Simulation summary

HSEsol gives Ba2H3I in P-3m1 a calculated band gap of 2.91 eV. TASK gives NaAlS2 in R-3m a calculated band gap of 4.25 eV. GW (G₀W₀@r2SCAN) gives Sr$_{2}$TiGeO$_{6}$ in #225 a calculated band gap of 4.84 eV. an optimally tuned hybrid with spin-orbit coupling gives chalcopyrite zinc tin phosphide a calculated band gap of 1.78 eV. As measured, ZnSnP2 (I-42d) has a band gap of 1.45 eV (chalcopyrite, 300 K, direct, undoped). DD-r2SCANH with spin-orbit coupling gives Rb$_{2}$As$_{3}$ in #69 a calculated band gap of 1.41 eV. HSE predicts that Ag$_{2}$Au$_{4}$S$_{3}$ in #164 has a calculated band gap of 2.91 eV. r2SCAN+rVV10 predicts that CsAsF$_{6}$ (cesium hexafluoroarsenate) in #148 has a calculated band gap of 6.78 eV. HSE06+D3 predicts that paraelectric tin selenohypodiphosphate in #14 has a calculated band gap of 1.51 eV. In the lab, it shows a band gap of 1.73 eV (single crystal). HSE gives Cs$_{2}$PbTa$_{2}$O$_{7}$ in #44 a calculated band gap of 4.10 eV. GGA-PBE predicts that BeH(BH4) in P21 has a calculated band gap of 4.83 eV. HSE predicts that Tl$_{2}$HgTe$_{4}$ in #82 has a calculated band gap of 0.43 eV. r²SCAN predicts that ThWOs$_{2}$ in #166 has a calculated band gap of 0.00 eV. HSEsol gives GaAl$_{2}$TeBr$_{5}$ in #6 a calculated band gap of 4.10 eV. HSE predicts that HgCo$_{2}$O$_{4}$ in #227 has a calculated band gap of 3.31 eV. r2SCANh gives Ba3YbTa2O9 in P-3m1 (no spin) a calculated band gap of 0.53 eV. DD-RSH-CAM with spin-orbit coupling predicts that Na$_{3}$AuF$_{4}$ in #164 has a calculated band gap of 5.50 eV. HSE gives Mg$_{3}$SnI$_{4}$ in #11 a calculated band gap of 0.69 eV. GW (G₀W₀@r2SCAN) predicts that KB$_{2}$F$_{7}$ in #14 has a calculated band gap of 13.91 eV. GGA-PBE gives Zr$_{2}$Fe$_{3}$Ga in #166 a calculated band gap of 0.00 eV. r²SCAN gives NbAl$_{4}$ in #139 a calculated band gap of 0.00 eV. r2SCAN+rVV10 predicts that LaPdSi$_{3}$ in #107 has a calculated band gap of 0.00 eV. In the lab, LaPdSi3 (I4mm) shows a band gap of 0 eV (BaNiSn3 type, a metal, no gap). r²SCAN gives CsWNF$_{4}$ in #103 a calculated band gap of 3.03 eV. GGA-PBE predicts that full-Heusler Fe2TaAl in Fm-3m has a calculated band gap of 0.29 eV. r²SCAN gives CsRuO3 in P63/mmc a calculated band gap of 1.24 eV. r2SCAN+rVV10 predicts that MgCdS2 in F-43m has a calculated band gap of 2.45 eV. HSE predicts that SrLaO$_{2}$I in #63 has a calculated band gap of 4.56 eV. HSE predicts that Li2MnO2 in I212121 has a calculated band gap of 3.51 eV. HSE gives K$_{2}$AuAs in #63 a calculated band gap of 1.51 eV. r2SCAN+U predicts that Na$_{2}$NiFeO$_{4}$ in #10 has a calculated band gap of 0.00 eV. HSE predicts that Tl$_{2}$Cu$_{2}$SnSe$_{4}$ in #72 has a calculated band gap of 0.28 eV. HSEsol gives Li$_{2}$CaAs$_{2}$ in #139 a calculated band gap of 0.00 eV. r²SCAN predicts that LiAgAl$_{2}$Se$_{4}$ in #82 has a calculated band gap of 2.61 eV.